1. 1L BiOCl/NbC (100): r²SCAN+rVV10 work of adhesion W_adh for rigid separation 0.440 J/m2, vertical separation d_z at the interface 3.037 Å, WF of the contact 3.720 eV, vacuum level shift on adding the 2D layer 0.511 eV
2. 1L GaTe/V (110): r²SCAN+rVV10 work of adhesion W_adh for rigid separation 1.389 J/m2, vertical separation d_z at the interface 2.458 Å, WF of the contact 5.059 eV, vacuum level shift on adding the 2D layer -0.898 eV